DFT results

A neutral vacancy on the Ti sublattice (VTi) (site 1 of 2) in Ti2ZrGeO8 (space group Cmm2, no. 35) (supercell size: 48 atoms, reference: pure elements) was studied in SevenNet-0+D3(BJ) (machine-learned potential), where its ΔE_f equals 14.3 eV.
Within PBEsol+D3(BJ), a neutral vacancy on the P sublattice (VP) (site 4 of 8) in AlGa7P8 (space group Cm, no. 8) (supercell size: 32 atoms, reference: pure elements) (remark: doubtful: it includes the strain energy of another functional's geometry) is found to have a ΔE_f of 2.5 eV.
Within r2SCAN meta-GGA, a neutral vacancy on the Al sublattice (VAl) in Al2RuHf6 (space group P-62m, no. 189) (supercell size: 27 atoms, reference: pure elements) is found to have a ΔE_f of 3.3 eV.
Within PET-OMat-S (machine-learned potential), a neutral Sc-on-Ni antisite (ScNi) in Zn3NiSc2 (space group R-3m, no. 166) (supercell size: 24 atoms, reference: pure elements) is found to have a ΔE_f of 0.8 eV.
Neutral interstitial O (O_i) in MoRh2O6 (space group P4_2/mnm, no. 136) (supercell size: 36 atoms, reference: pure elements) was studied in r2SCAN meta-GGA, where its ΔE_f equals 2.5 eV.
Neutral C at an interstitial site (C_i) in Cu3Co2Zr3 (space group P31m, no. 157) (supercell size: 24 atoms, reference: pure elements) was studied in r2SCAN+rVV10 (remark: doubtful: it includes the strain energy of another functional's geometry), where its ΔE_f equals 0.2 eV.
Within r2SCAN meta-GGA, a neutral Al vacancy (12-fold site) in CoAl3 (space group P-3m1) (36-atom cell, Al-rich) is found to have a ΔE_f of 0.8 eV.
A neutral vacancy on the W sublattice (VW) in Ru3WTa4 (space group I4/mmm, no. 139) (supercell size: 32 atoms, reference: pure elements) was studied in DFT-LDA (remark: doubtful: it includes the strain energy of another functional's geometry), where its ΔE_f equals 2.4 eV.
A neutral Hg-on-Cd antisite (HgCd) in Hg4CdAs2I4 (space group P2_1, no. 4) (supercell size: 44 atoms, reference: pure elements) was studied in PET-MAD-S 1.6+D3(BJ) (machine-learned potential), where its ΔE_f equals 1.0 eV.
Within HSE06 hybrid DFT, a neutral Si vacancy (4-fold site) in SnGe2Si3N8 (space group Imm2) (28-atom cell, from the pure elements) (remark: doubtful: it includes the strain energy of another functional's geometry) is found to have a ΔE_f of 8.4 eV.
Within HSE06 hybrid DFT, a neutral vacancy on the Ta sublattice (VTa) (site 3 of 3) in Nb5Ta6 (space group C2/m, no. 12) (33-atom supercell, Ta-rich conditions) (remark: doubtful: it includes the strain energy of another functional's geometry) is found to have a ΔE_f of 3.2 eV.
A neutral vacancy on the Sb sublattice (VSb) (site 7 of 7) in AlGa5InSb7 (space group Cm, no. 8) (supercell size: 28 atoms, reference: pure elements) was studied in DFT (PBEsol), where its ΔE_f equals 2.6 eV.
Within TM, a neutral vacancy on the Au sublattice (VAu) in AlAuNb (space group I4mm, no. 107) (supercell size: 27 atoms, reference: pure elements) (remark: doubtful: it includes the strain energy of another functional's geometry) is found to have a ΔE_f of 1.6 eV.
A neutral vacancy on the C sublattice (VC) (site 2 of 2) in Ti5C4O (space group R-3m, no. 166) (supercell size: 40 atoms, reference: pure elements) was studied in PET-OMat-S (machine-learned potential), where its ΔE_f equals 0.8 eV.
Within HSE06 hybrid DFT, a neutral Mn-on-Fe antisite (MnFe) in FeMn3Sc2 (space group P6_3/mmc, no. 194) (supercell size: 36 atoms, reference: pure elements) (remark: doubtful: it includes the strain energy of another functional's geometry) is found to have a ΔE_f of 1.1 eV.
Within PET-OMat-S (machine-learned potential), a neutral vacancy on the Si sublattice (VSi) (site 1 of 2) in TiSi3C4 (space group Amm2, no. 38) (supercell size: 64 atoms, reference: pure elements) is found to have a ΔE_f of 2.9 eV.